Computed values

bcc elemental potassium by DFT-PBEsol → mean density of states in a window of roughly ±0.4 eV centred on EF 0.774 states/eV per atom
CaHfSi2 in Amm2, (010) surface, 10.0 Å film by revPBE → density of states at the Fermi energy 0.548 states/eV per atom
PtPBr in P3m1, #156, neutral Br_Pt, 27-atom cell, from the pure elements by rev-vdW-DF2 → formation enthalpy 0.96 eV
diantimony triselenide in Pnma, #62, two-dimensional structure, 1 layer by PBE+D3(BJ) → cleaving energy 0.54 J/m2
BaZrFe4P4 in C2/m, (010) surface, 3.8 Å film by DFT-PBEsol (remark: doubtful) → work function Φ 3.49 eV
ferroelectric LiNbO3 in R3c, W substituting for Nb, 1 in 8 by DFT-PBEsol → lattice parameter a 5.138 angstrom, c lattice constant 13.76 angstrom, average distance from the impurity site to the 6 nearest atoms 1.940 angstrom, relative change in mean atomic volume -0.160 %
HfZrSi2 in Pmn21, (100) surface, 5.6 Å film by PET-OMAD-S (machine-learned potential) → specific surface energy 1.97 J/m2
LiPS3 in C2/m, #12, (110)-oriented surface, 16.9 Å film by DFT-PBE → EA 4.46 eV